DFT results

Formula, Space group, System, Theory, Volume [Å³/atom]
rhombohedral LaNiCuGa, "R3m, no. 160", uniaxial strain ε = -1.5% along [1-100], HSE, 19.0